H_S defect in a free-standing 1T-SnS2 monolayer / r2SCAN+rVV10 (remark: such values missed their lab check) / charge-state transition level (+1/0) referenced to the VBM 1.47 eV / charge-state transition level (+1/0) under the CBM 0.48 eV / absolute (+1/0) transition level (vacuum level = 0) -5.64 eV / charge-state transition level (0/−1) referenced to the VBM 2.00 eV / charge-state transition level (0/−1) under the CBM -0.04 eV / absolute (0/-1) transition level (vacuum level = 0) -5.12 eV
low-density amorphous InGaZnO4 (5.24 g/cm³), O atom (of those within 4 Å) whose 1s level changes most at interstitial H (charge -1) / LAK on r2SCAN geometries (remark: such values missed their lab check; a learned potential made the glass; some sites aren't minima in HSE06; some sites include a lasting rearrangement of the glass; most sites probably have a lower form) / mean abs(C_Q) of ¹⁷O bonded to 1 In and 2 Ga (3 sites) 4.80 MHz / size of the quadrupole coupling C_Q of ¹⁷O (mean over the 4 sites where it's bonded to 1 In, 1 Ga and 1 Zn) 3.92 MHz / size of the quadrupole coupling C_Q of ¹⁷O (mean over the 3 sites where it's bonded to 1 In, 1 Ga and 2 Zn) 3.02 MHz
bare Ru(0001), reaction AlH3(NMe3) → AlH2(NMe3)* + H* (AlH3(NMe3) = trihydrido(trimethylamine)aluminium) at a full inhibitor layer of aniline (bound by aniline → C6H6N* + ½ H2; 1.9 per nm²), 1.57 nm² cell, gas at 10 Pa / transition-state theory on r2SCAN+rVV10 (remark: not checked against measurements; with estimated vibrations) / Arrhenius activation energy referenced to the adsorbed state at 250 °C 0.24 eV / log10 of the prefactor of the reaction from the adsorbed state in s⁻¹ at 250 °C 13.1 / log10 of the forward rate constant from the adsorbed state (s⁻¹) at 250 °C 10.8 / log10 of the reactive sticking coefficient at 250 °C 0.0
low quartz (SiO2), S(O)-Na(i) associate, q = -1 / r²SCAN / O Bader charge (one atom, 1.8 Å from the defect center) -1.65 e / O Bader charge (one atom, 2.0 Å from the defect center) -1.64 e / Si Bader charge (one atom, 2.0 Å from the defect center) 1.95 e / O Bader charge (one atom, 2.2 Å from the defect center) -1.64 e / Si Bader charge (one atom, 3.1 Å from the defect center) 3.11 e / O Bader charge (one atom, 3.2 Å from the defect center) -1.64 e
diamond cubic Si (Fd-3m), interstitial Nb, charge +1, spin 1, about C3v symmetry, nucleus: Si with 4 Si at 2.35 to 2.44 Å and 1 Nb at 2.75 Å, 2.75 Å from the atom with the most spin, mean of 3 alike / PBEsol on HSE06 geometries (remark: sensitive to the k-mesh) / spin-up minus spin-down electron count in the atom's Voronoi cell 0.089 electrons
baddeleyite-type HfO2, S(O)-H(i) associate, charge -1, at a 3-fold site of O, C1 symmetry, local vibrational mode: the 2nd highest of 3 / RPBE at r2SCAN's lattice / ν_harm 1216 cm⁻¹
bare Mo(110), surface Mo atom (bonded to H and 10 Mo, and to C of the adsorbate; level with the adsorbate-free surface's top heavy atom; one of 2 alike) beside the adsorbed product of the step Pt(MeCp)Me3 → Pt(MeCp)Me2* + Me*, coverage 0.89 per nm² / r2SCAN on r2SCAN+rVV10 geometries (remark: the product may have lower forms) / ground-state Bader charge of Mo 0.16 e / Bader charge on Mo in the core-hole state, including the charge of the hole -0.28 e
O vacancy near the interface of amorphous HfO2 on monolayer MoS2, a-HfO2, distance to interface 1: 5.2 Å, site coordination: 4 Hf, EF = E_VBM(ML MoS2), reference: O2 molecule / HSE06+D3(BJ) (remark: one site in one model; a nearby site is lower; a lower state of another sort isn't counted; not converged with the cell's size; a lower structure may be missing; not checked against measurements) / E_form(q = +2) 0.48 eV
Cu(vtms) adsorbed on Cu(111), vtms: vinyltrimethylsilane, SiC5H12 / rev-vdW-DF2 (remark: this method missed its lab check) / formation energy relative to Cu(s), CH4(g), SiH4(g) and H2(g) 2.63 eV